tetragonal CeZr₇O₁₆ in P-4m2, no. 115 / r²SCAN / κL along the highest-κ direction at 300 K (r2SCAN, BTE) 2.88 W/m·K
orthorhombic NaCu₃O₂ in Ibam, no. 72 / r²SCAN / κL along the highest-κ direction at 300 K (r2SCAN, BTE) 5.40 W/m·K